DFT results

* AcAlO3 (space group Pm-3m): r²SCAN energy of formation -3.60 eV per atom
* BiGa(BO₃)₂ (space group R3̄), Be atom occupying a B lattice site: the study of a defect (r2SCAN, against HSE06's band edges, with one trapped carrier's self-interaction removed) defect's formation energy in mid-gap, under the growth that favours it 0.13 eV
* double perovskite La₂MgPtO₆: r2SCAN+rVV10 energy of formation -2.83 eV per atom
* (010) Pd₄Au₂Hg₂Sb surface (space group Cmmm): r²SCAN surface energy 0.62 J/m²